MgI2, sheet, -0.8% uniaxial strain in its plane, at right angles to a shortest lattice vector
functional: PBE+D3(BJ)
electron affinity (EA): 2.71 eV

InGaS$_2$, ultrathin sheet
functional: PBEsol+D3(BJ)
remark: doubtful
electron affinity (EA): 3.79 eV

GeSb$_2$Te$_4$, ultrathin sheet
functional: MS2
remark: doubtful
electron affinity (EA): 4.67 eV

Hf2Zr2S3Se5, sheet
functional: DFT-LDA
remark: doubtful
electron affinity (EA): 5.50 eV

SnGe$_3$Se$_4$, ultrathin sheet
functional: rSCAN
remark: doubtful: it relaxed to a cell whose proportions differ from the given one's by over 8%
electron affinity (EA): 3.36 eV

InGaSe$_2$, ultrathin sheet, +3.2% uniaxial strain along a shortest lattice vector
functional: DFT (PBEsol)
remark: doubtful
electron affinity (EA): 4.38 eV

SnPtS$_3$Se, ultrathin sheet, +1.5% uniaxial strain along a shortest lattice vector
functional: DFT (PBE)
remark: doubtful
electron affinity (EA): 4.98 eV

Ba$_3$ICl$_5$, ultrathin sheet
functional: revPBE
remark: doubtful
electron affinity (EA): 1.95 eV

SnMgO$_2$, ultrathin sheet, -2% biaxial strain in its plane
functional: HSE06@PBE
electron affinity (EA): 2.87 eV

SnBi$_2$Te$_4$, ultrathin sheet
functional: r²SCAN+SOC
electron affinity (EA): 4.99 eV

WMoSe$_4$, ultrathin sheet
functional: DFT (PBEsol)
electron affinity (EA): 3.69 eV

Mo$_2$Te$_3$S, ultrathin sheet
functional: HSE06@PBE
remark: doubtful
electron affinity (EA): 3.35 eV

In2TeSe, sheet, +3% biaxial strain in its plane
functional: HSE06 hybrid DFT
remark: doubtful
electron affinity (EA): 4.50 eV

CoCl$_2$, ultrathin sheet, +1% uniaxial strain in its plane, at right angles to a shortest lattice vector
functional: PBE+U
electron affinity (EA): 4.81 eV

In$_2$Sb$_2$STe$_5$, ultrathin sheet, on the lattice of Bi2Sb2STe5
functional: DFT (PBE)
remark: doubtful
electron affinity (EA): 4.93 eV

Sn2SeTe, sheet
functional: rev-vdW-DF2
electron affinity (EA): 3.82 eV